Calculated properties

Ge incorporated on the Sb sublattice (GeSb) in half-Heusler DyPtSb was studied in r2SCAN with HSE06 band edges (remark: 4f levels left out), where its transition level above valence band (0/-1) equals 0.01 eV and its transition level below conduction band (0/-1) equals 0.76 eV.
Within DD-RSH-CAM, O vacancy in Sc2WO6 [P42/mnm] (site 4f at 0.29 0.29 0) (remark: further charges may be stable) is found to have a transition level above valence band (+2/+1) of 3.65 eV and a transition level below conduction band (+2/+1) of 1.22 eV.
Within r²SCAN, the Y-W pair (YZr–WHf) in HfZrO₄ [Pc] (ordered mixed crystal) is found to have a transition level above valence band (+1/0) of 2.58 eV, a transition level above valence band (0/-1) of 3.02 eV, a transition level above valence band (-1/-2) of 4.24 eV and a transition level above valence band (-2/-3) of 4.15 eV.
B incorporated on the Si sublattice (BSi) in K₆Si₂O₇ [P2₁/c] was studied in r2SCAN with HSE06 band edges, where its transition level above valence band (0/-1) equals 2.55 eV and its transition level below conduction band (0/-1) equals 2.71 eV.
Within HSE, P incorporated on the Si sublattice (PSi) in orthorhombic CaSiN₂ (8c site (0.23, 0.52, 0.81)) is found to have a transition level above valence band (+1/-1) of 4.07 eV and a transition level below conduction band (+1/-1) of 0.67 eV.
An arsenic–aluminum divacancy (VAs–VAl) in zinc-blende AlAs was studied in HSE, where its transition level above valence band (+2/+1) equals 0.22 eV, its transition level below conduction band (+2/+1) equals 1.87 eV, its transition level above valence band (+1/0) equals 0.56 eV, its transition level below conduction band (+1/0) equals 1.53 eV, its transition level above valence band (0/-2) equals 1.20 eV and its transition level below conduction band (0/-2) equals 0.89 eV.
A H interstitial (Hᵢ) in Si₂Se [Cmcm] was studied in HSE (remark: further charges may be stable), where its transition level above valence band (+1/-1) equals 0.39 eV and its transition level below conduction band (+1/-1) equals 0.12 eV.
Within r2SCAN with HSE06 band edges, N on S's site in perovskite SrHfS3 [Pnma] (site 4c at 0.48 0.25 0.59) is found to have a transition level above valence band (+3/-1) of 0.41 eV and a transition level below conduction band (+3/-1) of 1.91 eV.